Calculated properties

According to PBE+D3(BJ), an atomically thin sheet of Pt2Se3Te (space group #156) (2-layer) (remark: doubtful) has an electron work function of 5.1 eV.
According to DFT-PBEsol, BaSrSbVO6 (space group Pm) has a heat of formation of -2.3 eV/atom.
According to DFT (LDA), a sheet of WMoS2Se2 (space group Cm) (2 layers) has a cleaving energy of 0.3 J m-2.
According to DFT-PBE, the (11-20) surface of PdAuAl4 (space group #166) (6.4 Å slab) has an electron work function of 4.5 eV.